Calculated properties

Kᵢ (q = 0) in K₂CdSnS₄ [C2] (32-atom host supercell, chemical potentials taken from the elemental phases) was studied in MACE-MPA-0+D3(BJ) (machine-learned potential), where its E_f equals -0.69 eV.

V(Zr) (q = 0) (site 2 of 3) in Zr₅P₂Se₄ [C2/m] (33-atom host supercell, chemical potentials taken from the elemental phases) was studied in PET-OMat-S (machine-learned potential) (remark: doubtful: it includes the strain energy of another functional's geometry), where its E_f equals 1.95 eV.

Within PBEsol, B(Mg) (q = 0) in Mg₂Ir₅ZnB₂ [P4/mbm] (40-atom host supercell, chemical potentials taken from the elemental phases) (remark: doubtful) is found to have an E_f of 3.11 eV.

Cd(Mg) (q = 0) in MgCdZnO₃ [C2/m] (36-atom host supercell, chemical potentials taken from the elemental phases) was studied in r2SCAN, where its E_f equals 3.37 eV.

Within PBEsol, Yᵢ (q = 0) in Mg₃Y₃CuZnGa [P3] (27-atom host supercell, chemical potentials taken from the elemental phases) is found to have an E_f of 3.03 eV.

Within vdW-DF2, V(Fe) (q = 0) (7-fold site) in ScMo₂Fe₉ [R3̄m] (36-atom host supercell, chemical potentials taken from the elemental phases) (remark: doubtful: it includes the strain energy of another functional's geometry) is found to have an E_f of 0.32 eV.

Cᵢ (q = 0) in WMo₈ [I4/mmm] (27-atom supercell, W-rich conditions) was studied in BEEF-vdW (remark: doubtful: it includes the strain energy of another functional's geometry), where its E_f equals 1.90 eV.

A neutral N vacancy (site 6 of 8) in YSc3Al4N8 [Cm] (48-atom cell, from the pure elements) was studied in SevenNet-l3i5 (machine-learned potential), where its E_f equals 3.94 eV.

Cd(Ge) (q = 0) (next to 6 Cd and 3 Yb) in YbCdGe [P31m] (27-atom host supercell, chemical potentials taken from the elemental phases) was studied in PET-OMat-S (machine-learned potential), where its E_f equals -0.05 eV.

V(S) (q = 0) in anhydrite III (anhydrous calcium sulfate) [P6₄22] (54-atom host supercell, chemical potentials taken from the elemental phases) was studied in PET-OMat-S (machine-learned potential), where its E_f equals 9.08 eV.

Within HSE06, a neutral Ti vacancy in Ti2Ta3Ge3 [P63/mcm] (32-atom cell, from the pure elements) (remark: doubtful: it includes the strain energy of another functional's geometry) is found to have an E_f of 2.17 eV.

Ag(Sr) (q = 0) in SrYAgSe₃ [P2₁/m] (24-atom host supercell, chemical potentials taken from the elemental phases) was studied in r2SCAN+rVV10, where its E_f equals 5.44 eV.

V(Ge) (q = 0) (site 2 of 2) in Y₈Ge₅S [I4̄] (28-atom host supercell, chemical potentials taken from the elemental phases) was studied in r2SCAN, where its E_f equals 3.26 eV.

Within r2SCAN+rVV10, a neutral Mn-on-Ta antisite in Mg4Ta3MnN8 [R-3m] (32-atom cell, from the pure elements) (remark: doubtful: it includes the strain energy of another functional's geometry) is found to have an E_f of 1.83 eV.

Within MACE-MPA-0+D3(BJ) (machine-learned potential), V(As) (q = 0) (site 3 of 3) in Al₇P₂As₃Sb₂ [R3m] (56-atom host supercell, chemical potentials taken from the elemental phases) is found to have an E_f of 3.43 eV.

Within PBEsol, a neutral La vacancy in La4Si3 [I-43d] (28-atom cell, La-rich) is found to have an E_f of 3.44 eV.

V(O) (q = 0) in Sc₃InO₂ [Pmmn] (24-atom host supercell, chemical potentials taken from the elemental phases) was studied in HSE06 (remark: doubtful: it includes the strain energy of another functional's geometry), where its E_f equals 6.21 eV.

Within PET-OMat-S (machine-learned potential), V(Ni) (q = 0) in LiScNiSi [F4̄3m] (32-atom host supercell, chemical potentials taken from the elemental phases) is found to have an E_f of 1.94 eV.

Within rev-vdW-DF2, Kᵢ (q = 0) in K₂MgCoH₆ [P3̄] (30-atom host supercell, chemical potentials taken from the elemental phases) (remark: doubtful: it includes the strain energy of another functional's geometry) is found to have an E_f of 1.77 eV.

Within LDA, V(H) (q = 0) in perovskite LiNiH₃ (40-atom host supercell, chemical potentials taken from the elemental phases) (remark: doubtful: it includes the strain energy of another functional's geometry) is found to have an E_f of 0.98 eV.

Within HSE06, Sc(Pd) (q = 0) in ScPdAuZn [F4̄3m] (32-atom host supercell, chemical potentials taken from the elemental phases) (remark: doubtful: it includes the strain energy of another functional's geometry) is found to have an E_f of 1.89 eV.

V(Ga) (q = 0) (9-fold site) in SrPtGa₆ [P4/mmm] (32-atom host supercell, chemical potentials taken from the elemental phases) was studied in LDA (remark: doubtful: it includes the strain energy of another functional's geometry), where its E_f equals 1.59 eV.

Within HSE06, W(Mo) (q = 0) in TaWMo₂ [P4/mmm] (32-atom host supercell, chemical potentials taken from the elemental phases) (remark: doubtful: it includes the strain energy of another functional's geometry) is found to have an E_f of 0.12 eV.

Within PET-MAD-S 1.6 (machine-learned potential), Znᵢ (q = 0) in Ag₆ZnGa [P4/mmm] (32-atom host supercell, chemical potentials taken from the elemental phases) is found to have an E_f of 1.45 eV.